Simulation summary

1. reactant adduct of the vapor-phase abstraction step Ga(C2H5)3 + NH2 → Ga(CH3CH)(C2H5)2 + NH3, doublet spin state: ωB97M-V//ωB97X-D3(BJ) (remark: not checked against measurements) relative enthalpy ΔH at 298 K (isolated reactants taken as zero) -119.3 kJ mol⁻¹
2. the reaction CH3OH* → CH3* + OH* on Mo(110) precovered with 2.3 (EtCp) per nm², 1.75 nm² cell: rev-vdW-DF2 stretched C-O bond length in the TS geometry (bond breaking) 2.02 angstrom, abs(ν_imag) at the TS, rigid slab 335 1/cm, q_Bader(ads) at the TS -0.46 e, E_ZPE(TS) − E_ZPE(IS) -0.12 eV
3. elemental iron [Im-3m], cleavage along a (100) plane doped with As at Fe sites, As coverage 3.22 atoms nm⁻² or 1 per 4 primitive 1×1 cells, no net cell charge, cleavage through a 1.39 Å interlayer gap: DFT-PBEsol (remark: not checked against measurements) relaxed W_sep (total for the two surfaces) 5.28 J m⁻²
4. surface reaction AlHI* → AlI* + H* over η2-CuAl(001) (Al/Cu termination, b < c < a setting): harmonic transition-state theory on r2SCAN+rVV10//rev-vdW-DF2 (remark: the same calculation in rev-vdW-DF2 missed its lab check on barriers) log10 of the rate constant of the forward reaction in s⁻¹ at 200 °C 5.4, log10 of the rate constant of the forward reaction in s⁻¹ at 300 °C 6.8, log10 of the rate constant of the forward reaction in s⁻¹ at 400 °C 7.9, log10 kb (s⁻¹ per site, unit coverages) at 300 °C 9.4
5. diamond-cubic Ge (Fd-3m) with 3.12% of its atoms replaced by Cd (1.4×10²¹ cm⁻³), periodically doped with neutral impurities, r2SCAN cell parameters from before doping, excluding SOC, CB edge read at the L point: HSE06 on r2SCAN geometries (remark: not checked against measurements) energy of the Γ valley above the CBM (undoped) -0.047 eV, dopant-induced change in the offset of the zone-center conduction valley from the band edge 0.010 eV, position of the conduction band's Δ minimum (k = 0.81 ΓX) with respect to Ec before doping 0.323 eV, energy shift upon doping of the conduction valley at 0.81 of the Γ–X distance, measured from the band edge 0.000 eV
6. Li/Y co-doped rocksalt ZnO with 16.7% Li and 16.7% Y on the cation sites, relaxed lattice parameters and positions (zero stress), one Zn32Li8Y8O48 SQS, no configurational averaging: HSE06 on r2SCAN+rVV10 geometries (remark: this method missed its lab check) computed band gap Eg (counting any defect levels) 3.57 eV
7. W adatom on pseudomorphic 2 ML Mo/Ta(110): r2SCAN+rVV10 (remark: the added element's arrangement is assumed) shortest adatom–Mo bond length at the saddle point of the hop with the lowest activation energy 2.34 angstrom, vertical distance above the clean surface's outermost atom at the saddle of the minimum-barrier hop 1.76 angstrom, Bader charge in the transition state (TS) of the easiest hop -0.21 e, abs(μ_spin) on the adatom (Hirshfeld, easiest-hop saddle) 0.00 μB
8. hafnium zirconate [Pc], complex formed by a Si atom occupying a Hf lattice site and a N atom occupying an O lattice site, polar orthorhombic phase, Hf and Zr in alternate (001) planes, charge -1, at a 4-fold site of O, C1 symmetry, local vibrational mode: the highest of 3, mainly a stretch of Si-N: DFT-r2SCAN proportion of the vibrational mode's kinetic energy localised on the nitrogen of the defect 0.59, proportion of the vibrational mode's kinetic energy localised on the silicon of the defect 0.32, fraction of the mode's kinetic energy on one O atom 1.64 Å from the defect Si atom 0.05
9. β-Si3N4 [P63/m], Tc on Si's site, charge -2, spin 1/2, about C1 symmetry, nucleus: Si with 4 N at 1.65 to 1.78 Å, 2.6 Å from the atom with the most spin: DFT-HSE06 (remark: the isotropic part lacks core polarization) eigenvalue of A(²⁹Si) closest to zero -4.16 MHz, median-magnitude eigenvalue of A(²⁹Si) -5.35 MHz, largest-magnitude principal component of A(²⁹Si) -8.28 MHz
10. S substituting for Al at the Σ5 (310)[001] symmetric tilt grain boundary in θ-CuAl2, 1.1 at/nm² of solute: r2SCAN + Landauer transport (remark: this method missed its lab check on pure metals' clean boundaries; may include another fault beside the boundary; may not be converged) added area-specific resistance vs. the undoped boundary 0.185 fΩ m², specific resistance 0.687 fΩ m², average reflection probability R 38.9 %, Landauer conductance per unit cross-sectional area 0.5661 ×10¹⁵ S/m²
11. F at the Σ7(321)[-111] symmetric tilt GB in fcc Cu, substituted for Cu, areal solute concentration 1.05 atoms/nm²: LAK + Landauer transport (remark: the same calculation in r2SCAN missed its lab check on pure metals' clean boundaries; may not be converged) added area-specific resistance vs. the undoped boundary 0.087 fΩ m², specific resistance 0.249 fΩ m², average reflection probability R 22.2 %, Landauer conductance per unit cross-sectional area 0.8886 ×10¹⁵ S/m²
12. diamond-cubic germanium [Fd-3m], complex formed by a substitutional N dopant and a substitutional C dopant, at the measured lattice, charge 0, spin 1/2, about C3v symmetry, nucleus: Ge with 4 Ge at 2.45 Å, 7.51 Å from the atom with the most spin, mean of 3 alike: PBEsol on HSE06 geometries (remark: the isotropic part lacks core polarization) isotropic component of the germanium-73 hyperfine tensor -1.31 MHz, b(⁷³Ge) (hyperfine tensor with A∥ = a + 2b) -0.48 MHz